Simulation summary

r²SCAN gives Li3GdNb20O32 in #1 a mass per unit volume of 5.74 g/cc, a formation energy with respect to competing phases of 108 meV atom⁻¹ and a cohesive energy per atom of 6.60 eV per atom.

r2SCAN+U+rVV10 predicts that GdCuO3 in #167 has a mass per unit volume of 8.30 g/cc and a formation energy with respect to competing phases of 71 meV atom⁻¹.

r²SCAN gives K2ZnSnO3 in P213 a mass per unit volume of 3.51 g/cc, a formation energy with respect to competing phases of 60 meV atom⁻¹ and a cohesive energy per atom of 3.66 eV per atom.

When ThOTe (P4/nmm) is measured, the density is 9.72 g/cm³ (PbFCl type, X-ray density, X-ray diffraction). r2SCAN+rVV10 predicts that thorium oxytelluride (ThOTe) in #129 has a mass per unit volume of 9.58 g/cc and a cohesive energy per atom of 6.84 eV per atom.

r²SCAN gives TlCa3InTe4 in #129 a mass per unit volume of 5.41 g/cc, a formation energy with respect to competing phases of 80 meV atom⁻¹, a cohesive energy per atom of 3.52 eV per atom and a total DOS at the Fermi energy of 0.22 per eV per atom.

r2SCAN+rVV10 predicts that Na3Sn2GeP3 in #8 has a mass per unit volume of 3.59 g/cc, a formation energy with respect to competing phases of 34 meV atom⁻¹ and a cohesive energy per atom of 3.13 eV per atom.

r²SCAN predicts that Hf2B3Bi in P-3m1 has a mass per unit volume of 11.48 g/cc, a formation energy with respect to competing phases of 39 meV atom⁻¹, a cohesive energy per atom of 6.40 eV per atom and a total DOS at the Fermi energy of 0.21 per eV per atom.

r2SCAN+rVV10 predicts that Ag15AlSn7TcSe8S16 in #1 has a mass per unit volume of 5.22 g/cc, a formation energy with respect to competing phases of 105 meV atom⁻¹ and a cohesive energy per atom of 3.48 eV per atom.

When Th (Fm-3m) is measured, the density is 11.78 g/cm³ (298 K) and the cohesive energy is 602 kJ/mol (sublimation enthalpy to atoms). r²SCAN gives fcc thorium a mass per unit volume of 12.04 g/cc, a cohesive energy per atom of 5.94 eV per atom and a total DOS at the Fermi energy of 1.155 per eV per atom.

r2SCAN+rVV10 predicts that KLiSr2(O2)F4 in #36 has a mass per unit volume of 3.66 g/cc and a cohesive energy per atom of 4.59 eV per atom.

r2SCAN+rVV10 gives BiNiFeSbS2 in P21 a mass per unit volume of 7.76 g/cc, a formation energy with respect to competing phases of 148 meV atom⁻¹, a cohesive energy per atom of 3.78 eV per atom and a total DOS at the Fermi energy of 0.32 per eV per atom.

r2SCAN+rVV10 gives ThTe2 in P-3m1 a mass per unit volume of 6.74 g/cc, a formation energy with respect to competing phases of 79 meV atom⁻¹ and a cohesive energy per atom of 5.13 eV per atom.